Simulation summary

Mn4Ca5O10 (No. 12) | r2SCAN+U | enthalpy of formation: -2.65 eV per atom
TaU2C3 (No. 194) | r2SCAN | enthalpy of formation: -0.38 eV per atom
MnS (P-3m1) | PBE | enthalpy of formation: -0.60 eV per atom [lab value: MnS (cubic): formation enthalpy = -214.2 kJ/mol (298 K)]
Co3Te2Se2 (No. 12) | r2SCAN+rVV10 | enthalpy of formation: -0.20 eV per atom
CsOsO3F3 (R-3m) | r2SCAN+rVV10 | enthalpy of formation: -1.86 eV per atom
AlPt2NaO6 (No. 12) | r2SCAN+rVV10 | enthalpy of formation: -1.52 eV per atom
Pt2CeSi (No. 63) | r2SCAN | enthalpy of formation: -1.20 eV per atom
HgSbI (Imma) | r2SCAN | enthalpy of formation: -0.16 eV per atom
thallium bismuth ditelluride (TlBiTe2) (No. 166) | r2SCAN | enthalpy of formation: -0.36 eV per atom
Tl4MoO5 (P31c) | r2SCAN | enthalpy of formation: -1.31 eV per atom
cuprous aluminum tetrabromide (CuAlBr4) (No. 112) | r2SCAN | enthalpy of formation: -0.99 eV per atom
V3Cr5O16 (No. 5) | r2SCAN+U | enthalpy of formation: -2.26 eV per atom